Computed values

We ran r2SCAN meta-GGA on ferroelectric LN (-1% [1-100] uniaxial strain) and found that its lattice parameter a is 5.102 Å, its unit cell dimension c is 13.92 Å, its calculated density is 4.666 g/cc, its average nearest-neighbor distance ⟨dNN⟩ is 1.908 Å, its shortest O–neighbor distance in the first coordination shell is 1.873 Å and its longest O–neighbour distance in the first coordination sphere is 2.252 Å. As measured, unstrained LiNbO3 (R3c) has a density of 4.64 g/cm³ (298 K). As measured, unstrained LiNbO3 (trigonal, R3c) has a = 5.148 Å (single crystal). We ran DFT (PBEsol) on orthorhombic SnSi2CGe2 (Imm2, No. 44) and found that its lattice parameter a is 3.611 Å, its b-axis length is 3.836 Å, its unit cell dimension c is 16.45 Å, its calculated density is 4.840 g/cc and its average nearest-neighbor distance ⟨dNN⟩ is 2.224 Å. When orthorhombic YPb2TaO6 (Amm2, No. 38) (+4.5% [010] uniaxial strain) is calculated with DFT (PBE), the lattice parameter a is 8.018 Å, the b-axis length is 6.479 Å, the unit cell dimension c is 6.403 Å, the calculated density is 7.790 g/cc, the average nearest-neighbor distance ⟨dNN⟩ is 2.072 Å and the shortest Y–neighbor distance in the first coordination shell is 2.218 Å. We ran DFT (PBEsol) on monoclinic PdNi3Ge2Si2 (Pm, No. 6) ((100) in-plane biaxial strain of +1.6%) and found that its lattice parameter a is 5.258 Å, its b-axis length is 3.464 Å, its unit cell dimension c is 5.906 Å, its calculated density is 7.471 g/cc, its average nearest-neighbor distance ⟨dNN⟩ is 2.335 Å and its shortest Si–neighbor distance in the first coordination shell is 2.300 Å.